- low-density amorphous InGaZnO<sub>4</sub> (4.75 g/cm³), In atom (bonded to 5 O at 2.08 to 2.20 Å), no defects, quench #1: LAK on r2SCAN geometries (remark: such values missed their lab check, which had only other elements; a learned potential made the glass) nuclear quadrupole interaction constant C_Q(¹¹⁵In) 229 MHz